At the BEEF-vdW level, Bi5S7 (space group C2/m) shows a N(E) within ~0.4 eV of E_F of 0.307 states/eV per atom.

According to AM05, trigonal Mg₃HfCo₈ (space group P3m1) has a N(E) within ~0.4 eV of E_F of 1.158 states/eV per atom, an electron spin polarization in an energy window around E_F of -43.62 % and a largest local spin magnetic moment μ_spin of 1.240 μ_B.

At the r2SCAN+rVV10 level, tetragonal V₅MoSi₂ (space group P-4m2) shows a N(E) within ~0.4 eV of E_F of 1.013 states/eV per atom.

At the DFT-HSE06 level, germanium replacing tin in tetragonal AgGaSn₂ (space group P4/mmm) (12.5% Ge doping) (remark: doubtful) shows a N(E) within ~0.4 eV of E_F of 0.308 states/eV per atom.

According to DFT-PBEsol, cadmium replacing aluminum (site 1 of 4) in trigonal Ti₅Mo₃Al₄N₄ (space group P3m1) (8.33% Cd doping) has a N(E) within ~0.4 eV of E_F of 0.563 states/eV per atom.

At the DFT-HSE06 level, calcium replacing magnesium in cubic MgLaCuZn (space group F-43m) (1/8 substitution) shows a N(E) within ~0.4 eV of E_F of 0.470 states/eV per atom.

At the DFT-HSE06 level, the neutral tungsten vacancy in orthorhombic WMoRh₂ (space group Pmm2) (supercell size: 32 atoms) shows a N(E) within ~0.4 eV of E_F of 0.663 states/eV per atom.

At the HSE12s level, cubic YPd₇ (space group Fm-3m) (remark: doubtful) shows a N(E) within ~0.4 eV of E_F of 0.694 states/eV per atom.

According to DFT-PBEsol, lithium replacing palladium (site 3 of 5) in tetragonal Pd₁₂Au₃Bi (space group P4/mmm) (1/24 substitution) has a N(E) within ~0.4 eV of E_F of 1.023 states/eV per atom.

At the DFT (LDA) level, orthorhombic Mg₇CdRh₄ (space group Imma) (dopants far apart) shows a N(E) within ~0.4 eV of E_F of 0.410 states/eV per atom.

At the DFT-HSE06 level, the neutral tantalum vacancy in tetragonal TaRhCu₂ (space group I-4m2) (supercell size: 36 atoms) shows a N(E) within ~0.4 eV of E_F of 0.261 states/eV per atom.

At the HISS+SOC level, orthorhombic V₅Tl (space group Cmmm) shows a N(E) within ~0.4 eV of E_F of 0.474 states/eV per atom.

According to DFT (LDA), orthorhombic MnNiS₄ (space group Imma) (remark: not the ground state) has a N(E) within ~0.4 eV of E_F of 0.489 states/eV per atom, an electron spin polarization in an energy window around E_F of -16.39 % and a largest local spin magnetic moment μ_spin of 2.557 μ_B.

According to optPBE-vdW, orthorhombic ZrTi₂Co₆P₆ (space group Fmmm) has a N(E) within ~0.4 eV of E_F of 0.660 states/eV per atom, an electron spin polarization in an energy window around E_F of 1.48 % and a largest local spin magnetic moment μ_spin of 0.467 μ_B.

According to DFT-r2SCAN, cubic Sb₅Se₈ (space group F-43m) has a N(E) within ~0.4 eV of E_F of 0.209 states/eV per atom.

At the SCAN+rVV10 level, monoclinic Ag₃Al₅ (space group P2/m) shows a N(E) within ~0.4 eV of E_F of 0.296 states/eV per atom.

According to DFT-PBEsol, platinum replacing silicon in hexagonal pentatitanium trisilicide (1/12 substitution) has a N(E) within ~0.4 eV of E_F of 0.777 states/eV per atom.

At the r2SCAN-L level, Fe substituting for Pt in PtCu3 (space group Pm-3m) (25% Fe) shows a N(E) within ~0.4 eV of E_F of 0.522 states/eV per atom, an electron spin polarization in an energy window around E_F of -40.20 %, a total magnetization of the cell of 3.162 μ_B and a largest local spin magnetic moment μ_spin of 2.944 μ_B.

At the DFT-PBEsol level, Ta3W3B4 (space group Cm) shows a N(E) within ~0.4 eV of E_F of 0.326 states/eV per atom.

At the DFT-r2SCAN level, monoclinic Sn₅Ge₂Si₅ (space group Pm) (remark: doubtful) shows a N(E) within ~0.4 eV of E_F of 0.083 states/eV per atom.

According to DFT-PBEsol, MnPdNi (space group P-6m2) has a N(E) within ~0.4 eV of E_F of 1.154 states/eV per atom, an electron spin polarization in an energy window around E_F of 11.44 % and a largest local spin magnetic moment μ_spin of 3.439 μ_B.

According to MS2, lead replacing silver in L12 Pt₃Ag (1/8 substitution) has a N(E) within ~0.4 eV of E_F of 0.854 states/eV per atom.

At the TM level, triclinic KRb₂Pb₂Cl₈ (space group P-1) (remark: doubtful: the average over energy may be far from the value at the Fermi level itself, and can even change the other way) shows a N(E) within ~0.4 eV of E_F of 0.286 states/eV per atom.

At the rMS-RPBEl level, the neutral platinum vacancy (6-fold site) in hexagonal SrPt₅ (space group P6/mmm) (supercell size: 36 atoms) shows a N(E) within ~0.4 eV of E_F of 0.704 states/eV per atom.

According to BEEF-vdW, magnesium at a substitutional site (12-fold site) in A15 chromium (3.12% Mg doping) has a N(E) within ~0.4 eV of E_F of 0.967 states/eV per atom.

At the HISS level, a neutral Ni-on-Ti antisite in TiNi2Al (space group P63/mmc) (32-atom cell) shows a N(E) within ~0.4 eV of E_F of 0.438 states/eV per atom.

At the DFT-HSE06 level, tetragonal V₁₄MoIr (space group P4/mmm) shows a N(E) within ~0.4 eV of E_F of 1.056 states/eV per atom.

At the DFT-r2SCAN level, W substituting for Al in Co2FeAl (space group Fm-3m) (1 in 8) shows a N(E) within ~0.4 eV of E_F of 0.227 states/eV per atom, an electron spin polarization in an energy window around E_F of 55.64 %, a total magnetization of the cell of 43 μ_B and a largest local spin magnetic moment μ_spin of 3.030 μ_B.

According to DFT-PBEsol, aluminum replacing cobalt (site 3 of 4) in tetragonal CoFe (space group P4mm) (1/16 substitution) has a N(E) within ~0.4 eV of E_F of 0.868 states/eV per atom, an electron spin polarization in an energy window around E_F of -55.71 %, a total magnetization of the cell of 67.14 μ_B and a largest local spin magnetic moment μ_spin of 2.635 μ_B.

According to TM, calcium replacing silver in cubic AgSnBi (space group F-43m) (1/8 substitution) has a N(E) within ~0.4 eV of E_F of 0.396 states/eV per atom.

According to revTPSS, MgSbAs (space group Cmc21) has a N(E) within ~0.4 eV of E_F of 0.159 states/eV per atom.

According to DFT-r2SCAN, bismuth replacing tin (next to 3 Cu and 3 Ni) in trigonal Ni₂AuCuSn₄ (space group P-3m1) (1/16 substitution) has a N(E) within ~0.4 eV of E_F of 0.422 states/eV per atom.